Simulation summary

We ran r2SCAN meta-GGA on Y2IrAgAl4 (Amm2) and found that its ρλ along the worst axis is 44.7 ×10⁻¹⁶ Ω m². When TiNb2S6 (C2/m) is calculated with r2SCAN+rVV10, the ρλ along the worst axis is 97.1 ×10⁻¹⁶ Ω m². When Sr2NiGa (R3m) is calculated with r2SCAN+rVV10, the ρλ along the worst axis is 25.4 ×10⁻¹⁶ Ω m². We ran r2SCAN meta-GGA on Ca3NiPd (P2_1/m) and found that its ρλ along the worst axis is 35.8 ×10⁻¹⁶ Ω m².